HSE06 + one-dimensional multiphonon theory predicts that Pt incorporated on the Si sublattice in 4H-silicon carbide [P6_3mc, hexagonal] (at the h site of Si, total magnetic moment 1 μ_B for q = +1 and 2 μ_B for q = 0) (remark: the spin is unsure; from an extrapolated curve; other routes probably dominate; such values missed their lab check badly, and real capture can be far faster) has a direct NMP hole capture cross section, 300 K, charge state 0 of 6.4e-19 cm², a direct NMP hole capture cross section, 150 K, charge state 0 of 5.6e-19 cm², a direct NMP hole capture cross section, 450 K, charge state 0 of 1.1e-18 cm², a C_p (300 K, direct multiphonon capture, defect charge q = 0 before capture) of 5.8e-12 cm³/s and an activation energy of the hole capture cross section near 300 K for charge state 0 of 0.02 eV.
HSE06 + one-dimensional multiphonon theory gives interstitial N in InGaZnO4 [P2/m] (with its cations ordered, net spin 1 μB at charge +2 and 2 μB at charge +1, in a metastable form at charge +2) (remark: one charge is never the lowest (negative U); from an extrapolated curve; other routes probably dominate; such values missed their lab check badly, and real capture can be far faster) a direct NMP hole capture cross section, 300 K, charge state +1 of 1.2e-22 cm², a direct NMP hole capture cross section, 450 K, charge state +1 of 1.5e-21 cm², a C_p (300 K, direct multiphonon capture, defect charge q = +1 before capture) of 9.7e-16 cm³/s and an activation energy of the hole capture cross section near 300 K for charge state +1 of 0.18 eV.
r2SCAN + one-dimensional multiphonon theory with HSE06 coupling gives P incorporated on the Si sublattice next to H at an interstitial site in β-silicon nitride [P6_3/m, hexagonal] (spin magnetic moments of 0 and 1 μB in charge states 0 and -1, respectively) (remark: it has rearranged away from the named sites; one charge is never the lowest (negative U); from an extrapolated curve; such values missed their lab check badly, and real capture can be far faster) a direct NMP electron capture cross section, 300 K, charge state 0 of 1.3e-15 cm².
HISS + one-dimensional multiphonon theory with HSE06 coupling predicts that Ti at an interstitial site in silicon (spin magnetic moments of 2 and 3 μB in charge states +2 and +1, respectively) (remark: this level is far from its measurements; from an extrapolated curve; depends on where the coupling is taken; such values missed their lab check badly, and real capture can be far faster) has a direct NMP hole capture cross section, 300 K, charge state +1 of 4.3e-20 cm².
HISS + one-dimensional multiphonon theory with HSE06 coupling gives Br incorporated on the O sublattice in m-hafnia (on O bonded to 3 Hf at 2.08 Å on average, magnetization 1 μB per cell at charge +4 and 0 μB per cell at charge +3) (remark: it has rearranged away from the named sites; one charge is never the lowest (negative U); the host also self-traps holes; the repulsion is overstated; such values missed their lab check badly, and real capture can be far faster) a direct NMP hole capture cross section, 300 K, charge state +3 of 6.5e-24 cm².
HISS + one-dimensional multiphonon theory with HSE06 coupling gives a Ga-on-N antisite in gallium nitride (spin magnetic moments of 2 and 3 μB in charge states +2 and +1, respectively) (remark: other routes probably dominate; depends on where the coupling is taken; such values missed their lab check badly, and real capture can be far faster) a direct NMP electron capture cross section, 300 K, charge state +2 of 4.3e-23 cm².
r2SCAN + one-dimensional multiphonon theory with HSE06 coupling predicts that Cu at an interstitial site in α-quartz silica (total spin moment of 1 μB in the 0 charge state and 0 μB in the -1 charge state, with a metastable structure in the 0 charge state) (remark: one charge is never the lowest (negative U); other routes probably dominate; such values missed their lab check badly, and real capture can be far faster) has a direct NMP hole capture cross section, 300 K, charge state -1 of 2.9e-21 cm².
DD-r2SCAN + one-dimensional multiphonon theory with HSE06 coupling predicts that Zn incorporated on the La sublattice in hexagonal lanthana (spin magnetic moments of 1 and 0 μB in charge states -2 and -3, respectively) (remark: one charge is never the lowest (negative U); other routes probably dominate; such values missed their lab check badly, and real capture can be far faster) has a direct NMP electron capture cross section, 300 K, charge state -2 of 3.9e-20 cm².
HSE06 + one-dimensional multiphonon theory gives As incorporated on the O sublattice in beta-gallium(III) oxide [C2/m, monoclinic] (O sublattice position coordinated by 4 Ga atoms, mean separation 2.01 Å, total spin magnetization 0 μB (charge state +3), 1 μB (charge state +2), metastable state of the +2 defect) (remark: it has rearranged away from the named sites; one charge is never the lowest (negative U); from an extrapolated curve; other routes probably dominate; such values missed their lab check badly, and real capture can be far faster) a direct NMP electron capture cross section, 300 K, charge state +3 of 2.3e-16 cm², a direct NMP electron capture cross section, 150 K, charge state +3 of 4e-17 cm², a direct NMP electron capture cross section, 450 K, charge state +3 of 5.1e-16 cm², a nonradiative electron capture coefficient at 300 K, direct multiphonon emission, for a center initially in charge state +3 of 5.1e-09 cm³/s and an E_σ for electron capture near 300 K, initial charge state q = +3 of 0.06 eV.